Calculated properties

Q: What does r²SCAN give for Nb8B3C in C2/m?
A: The D_calc is 7.418 g cm⁻³, the average nearest-neighbour interatomic distance is 2.212 Å, the unit-cell edge length a is 10.12 Å, the unit-cell parameter b is 6.326 Å, the cell parameter along the c axis is 7.472 Å and the angle β between the conventional lattice vectors a and c is 132.5 deg.

Q: What does PBEsol+DMFT give for Ni4ZnO5(001) surface in Immm, orthorhombic (7.3 Å film) (remark: not the ground state)?
A: The largest screened d-shell local moment in the paramagnetic phase is 1.910 μ_B and the instantaneous d-shell moment (maximum over sites) is 1.935 μ_B.